compound, case, theory, remark, top of the ALD temperature window over a 50 to 400 °C sweep [°C]
Ir(acac)3-based thermal ALD of iridium on iridium (211) with H2O as the reactant gas, "doses: 10 Pa for 2 s then 100 Pa for 10 s, with 5 s purges, acac: acetylacetonate", a mean-field microkinetic model on optB88-vdW//rev-vdW-DF2 (worse than guessing on published processes), "this model missed its lab check; every site acts as a step edge in the model; the model has no sink for the precursor's carbon, so any that stays limits growth; no sign that the precursor is stable", 400
"thermal ALD recipe for Ru on Ru(10-11) (pulse order: CpRu(CO)2C2H5, O3, H2)", "doses: 10 Pa for 2 s then 100 Pa for 10 s then 100 Pa for 10 s, with 5 s purges", a mean-field microkinetic model on RPBE//rev-vdW-DF2 (worse than guessing on published processes), "this model missed its lab check; the model has no sink for the precursor's carbon, so any that stays limits growth; no sign that the precursor is stable; saturation is unsure, as dense layers rebuild the surface", 375